Calculated properties

tetragonal AlLiCs<sub>2</sub>As<sub>2</sub> in P-4m2 / optB86b-vdW / mass density: 4.47 g/cc / E<sub>compound</sub> − E<sub>competing</sub> phases: 58 meV atom⁻¹
trigonal Sc<sub>9</sub>Cu<sub>5</sub>Tl<sub>4</sub>S<sub>18</sub> in P31m / r2SCAN+rVV10 / mass density: 4.53 g/cc / E<sub>compound</sub> − E<sub>competing</sub> phases: 48 meV atom⁻¹ / cohesion energy: 4.93 eV/atom
Mg6GaO8 in Fm-3m / r²SCAN / mass density: 3.87 g/cc / E<sub>compound</sub> − E<sub>competing</sub> phases: 105 meV atom⁻¹ / cohesion energy: 5.02 eV/atom / electronic density of states at the Fermi level N(E<sub>F</sub>): 0.26 per eV per atom
trigonal In<sub>3</sub>Zn<sub>4</sub>Mg<sub>6</sub>Te<sub>14</sub> in P-3m1 / rev-vdW-DF2 / mass density: 4.94 g/cc / E<sub>compound</sub> − E<sub>competing</sub> phases: 49 meV atom⁻¹ / electronic density of states at the Fermi level N(E<sub>F</sub>): 0.19 per eV per atom